Calculated properties

[transition-state theory on r2SCAN+rVV10] a single Ru adatom on Au(111) under 3% of biaxial tension (remark: not checked against measurements; the adatom is metastable, as it's lower once it enters or rearranges the surface; only a scale, as the barrier is under 3 kT): adatom hop rate per path along the easy diffusion direction at 250 °C = 2.2e+11 s⁻¹, adatom hop rate per path along the easy diffusion direction at 400 °C = 3.8e+11 s⁻¹
[transition-state theory on r2SCAN+rVV10] isolated Bi adatom on Rh(100) (remark: this method missed its lab check on barriers; the program warned about an electronic state): adatom hop rate per path along the easy diffusion direction at 25 °C = 0.0010 s⁻¹, adatom hop rate per path along the easy diffusion direction at 100 °C = 1.2 s⁻¹, adatom hop rate per path along the easy diffusion direction at 250 °C = 3700 s⁻¹, adatom hop rate per path along the easy diffusion direction at 400 °C = 320000 s⁻¹
[transition-state theory on rev-vdW-DF2 with r2SCAN+rVV10's prefactor] Pd_1 on clean AlN(10-10) (remark: the same calculation in r2SCAN+rVV10 missed its lab check on barriers): adatom hop rate per path along the easy diffusion direction at 25 °C = 17000 s⁻¹, adatom hop rate per path along the easy diffusion direction at 100 °C = 720000 s⁻¹, adatom hop rate per path along the easy diffusion direction at 250 °C = 5.2e+07 s⁻¹, adatom hop rate per path along the easy diffusion direction at 400 °C = 5.6e+08 s⁻¹
[transition-state theory on PBEsol with r2SCAN+rVV10's prefactor] isolated Si adatom on Ta(100) (remark: the same calculation in r2SCAN+rVV10 missed its lab check on barriers): adatom hop rate per path along the easy diffusion direction at 25 °C = 1.8e-27 s⁻¹, adatom hop rate per path along the easy diffusion direction at 100 °C = 1.7e-19 s⁻¹, adatom hop rate per path along the easy diffusion direction at 250 °C = 2e-10 s⁻¹, adatom hop rate per path along the easy diffusion direction at 400 °C = 2.2e-05 s⁻¹
[transition-state theory on r2SCAN+rVV10] lone Mo adatom on the Ta-alloyed Al(111) surface, with Ta in 25% of top-layer sites (remark: not checked against measurements; the added element's arrangement is assumed): adatom hop rate per path along the easy diffusion direction at 25 °C = 98 s⁻¹, adatom hop rate per path along the easy diffusion direction at 100 °C = 16000 s⁻¹, adatom hop rate per path along the easy diffusion direction at 250 °C = 5.3e+06 s⁻¹, adatom hop rate per path along the easy diffusion direction at 400 °C = 1.3e+08 s⁻¹
[transition-state theory on RPBE with r2SCAN+rVV10's prefactor] a single Cu adatom on Ag(111) under 3% of biaxial compression (remark: not checked against measurements; only a scale, as the barrier is under 3 kT): adatom hop rate per path along the easy diffusion direction at 25 °C = 2.3e+11 s⁻¹, adatom hop rate per path along the easy diffusion direction at 100 °C = 3.5e+11 s⁻¹, adatom hop rate per path along the easy diffusion direction at 250 °C = 5.8e+11 s⁻¹, adatom hop rate per path along the easy diffusion direction at 400 °C = 7.6e+11 s⁻¹
[transition-state theory on rev-vdW-DF2] Hf_1 on clean RuAl(110) (remark: the same calculation in r2SCAN+rVV10 missed its lab check on barriers): adatom hop rate per path along the easy diffusion direction at 25 °C = 8.6e-12 s⁻¹, adatom hop rate per path along the easy diffusion direction at 100 °C = 4.5e-07 s⁻¹, adatom hop rate per path along the easy diffusion direction at 250 °C = 0.11 s⁻¹, adatom hop rate per path along the easy diffusion direction at 400 °C = 100 s⁻¹
[transition-state theory on r2SCAN+rVV10] a single W adatom on Mo(110) under 3% of biaxial compression (remark: not checked against measurements): adatom hop rate per path along the easy diffusion direction at 25 °C = 2.2 s⁻¹, adatom hop rate per path along the easy diffusion direction at 100 °C = 540 s⁻¹, adatom hop rate per path along the easy diffusion direction at 250 °C = 290000 s⁻¹, adatom hop rate per path along the easy diffusion direction at 400 °C = 9.2e+06 s⁻¹
[transition-state theory on r2SCAN+rVV10] a single Al adatom on Ru(0001) under 3% of biaxial compression (remark: not checked against measurements; only a scale, as the barrier is under 3 kT): adatom hop rate per path along the easy diffusion direction at 400 °C = 2.9e+11 s⁻¹
[transition-state theory on PBEsol with r2SCAN+rVV10's prefactor] a single Na adatom on Si(100)-(2×1), with one OH and one H on each dimer, and every OH on the same side of the row (remark: the same calculation in r2SCAN+rVV10 missed its lab check on barriers; a lower route may have been missed): adatom hop rate per path along the easy diffusion direction at 25 °C = 510000 s⁻¹, adatom hop rate per path along the easy diffusion direction at 100 °C = 1.2e+07 s⁻¹, adatom hop rate per path along the easy diffusion direction at 250 °C = 4.5e+08 s⁻¹, adatom hop rate per path along the easy diffusion direction at 400 °C = 3.3e+09 s⁻¹
[transition-state theory on PBEsol] isolated W adatom on Ti(0001) (remark: the same calculation in r2SCAN+rVV10 missed its lab check on barriers; the program warned about an electronic state; functionals disagree on its spin): adatom hop rate per path along the easy diffusion direction at 25 °C = 1.4e+09 s⁻¹, adatom hop rate per path along the easy diffusion direction at 100 °C = 5.6e+09 s⁻¹, adatom hop rate per path along the easy diffusion direction at 250 °C = 2.8e+10 s⁻¹, adatom hop rate per path along the easy diffusion direction at 400 °C = 6.8e+10 s⁻¹
[transition-state theory on RPBE with rev-vdW-DF2's prefactor] a single Hf adatom on bare TiN(111), ending in Ti (remark: the same calculation in r2SCAN+rVV10 missed its lab check on barriers; the program warned about an electronic state; the slab's magnetism may be an artefact): adatom hop rate per path along the easy diffusion direction at 25 °C = 3.8e+09 s⁻¹, adatom hop rate per path along the easy diffusion direction at 100 °C = 1.2e+10 s⁻¹, adatom hop rate per path along the easy diffusion direction at 250 °C = 4.4e+10 s⁻¹
[transition-state theory on rev-vdW-DF2 with r2SCAN+rVV10's prefactor] Ti single adatom on one-layer MoS2, 3% biaxial stretch (remark: the same calculation in r2SCAN+rVV10 missed its lab check on barriers; assumes that the spin changes freely along the path; functionals disagree on its spin): adatom hop rate per path along the easy diffusion direction at 25 °C = 0.15 s⁻¹, adatom hop rate per path along the easy diffusion direction at 100 °C = 77 s⁻¹, adatom hop rate per path along the easy diffusion direction at 250 °C = 95000 s⁻¹, adatom hop rate per path along the easy diffusion direction at 400 °C = 4.9e+06 s⁻¹
[transition-state theory on RPBE with r2SCAN+rVV10's prefactor] isolated Pb adatom on Pt(111) (remark: the same calculation in r2SCAN+rVV10 missed its lab check on barriers; only a scale, as the barrier is under 3 kT): adatom hop rate per path along the easy diffusion direction at 250 °C = 8.2e+10 s⁻¹, adatom hop rate per path along the easy diffusion direction at 400 °C = 1.5e+11 s⁻¹
[transition-state theory on rev-vdW-DF2 with r2SCAN+rVV10's prefactor] Hf_1 on clean ZrN(100) (remark: the same calculation in r2SCAN+rVV10 missed its lab check on barriers; the program warned about an electronic state): adatom hop rate per path along the easy diffusion direction at 25 °C = 0.052 s⁻¹, adatom hop rate per path along the easy diffusion direction at 100 °C = 26 s⁻¹, adatom hop rate per path along the easy diffusion direction at 250 °C = 32000 s⁻¹, adatom hop rate per path along the easy diffusion direction at 400 °C = 1.6e+06 s⁻¹
[transition-state theory on rev-vdW-DF2 with r2SCAN+rVV10's prefactor] B_1 on clean MgO(100) (remark: the same calculation in r2SCAN+rVV10 missed its lab check on barriers): adatom hop rate per path along the easy diffusion direction at 25 °C = 3.1e-08 s⁻¹, adatom hop rate per path along the easy diffusion direction at 100 °C = 0.00040 s⁻¹, adatom hop rate per path along the easy diffusion direction at 250 °C = 20 s⁻¹, adatom hop rate per path along the easy diffusion direction at 400 °C = 8000 s⁻¹
[transition-state theory on r2SCAN+rVV10 with PBEsol's prefactor] lone Co adatom on the Mo-alloyed Cu(111) surface, with Mo in 25% of top-layer sites (remark: not checked against measurements; functionals disagree on its spin; the added element's arrangement is assumed; only a scale, as the barrier is under 3 kT): adatom hop rate per path along the easy diffusion direction at 25 °C = 1.8e+11 s⁻¹, adatom hop rate per path along the easy diffusion direction at 100 °C = 3e+11 s⁻¹, adatom hop rate per path along the easy diffusion direction at 250 °C = 5.6e+11 s⁻¹, adatom hop rate per path along the easy diffusion direction at 400 °C = 7.9e+11 s⁻¹
[transition-state theory on PBEsol with r2SCAN+rVV10's prefactor] isolated Ta adatom on Nb(110) (remark: the same calculation in r2SCAN+rVV10 missed its lab check on barriers): adatom hop rate per path along the easy diffusion direction at 25 °C = 170000 s⁻¹, adatom hop rate per path along the easy diffusion direction at 100 °C = 4.2e+06 s⁻¹, adatom hop rate per path along the easy diffusion direction at 250 °C = 1.6e+08 s⁻¹, adatom hop rate per path along the easy diffusion direction at 400 °C = 1.2e+09 s⁻¹
[transition-state theory on RPBE with PBEsol's prefactor] a single Mn adatom on W(211) (remark: the same calculation in r2SCAN+rVV10 missed its lab check on barriers): adatom hop rate per path along the easy diffusion direction at 25 °C = 820000 s⁻¹, adatom hop rate per path along the easy diffusion direction at 100 °C = 1.8e+07 s⁻¹, adatom hop rate per path along the easy diffusion direction at 250 °C = 5.8e+08 s⁻¹, adatom hop rate per path along the easy diffusion direction at 400 °C = 4.1e+09 s⁻¹
[transition-state theory on rev-vdW-DF2] one Re atom adsorbed on bare β-Mo2N-type tetragonal W2N(001) (remark: the same calculation in r2SCAN+rVV10 missed its lab check on barriers; the adatom is metastable, as it's lower once it enters or rearranges the surface; functionals disagree on its spin; the surface is metastable, as it has a lower form): adatom hop rate per path along the easy diffusion direction at 25 °C = 1.5e-12 s⁻¹, adatom hop rate per path along the easy diffusion direction at 100 °C = 9.9e-08 s⁻¹, adatom hop rate per path along the easy diffusion direction at 250 °C = 0.030 s⁻¹, adatom hop rate per path along the easy diffusion direction at 400 °C = 33 s⁻¹
[transition-state theory on PBEsol with r2SCAN+rVV10's prefactor] Ag_1 on clean InAs(110) (remark: the same calculation in r2SCAN+rVV10 missed its lab check on barriers): adatom hop rate per path along the easy diffusion direction at 25 °C = 9.9e+09 s⁻¹, adatom hop rate per path along the easy diffusion direction at 100 °C = 2.7e+10 s⁻¹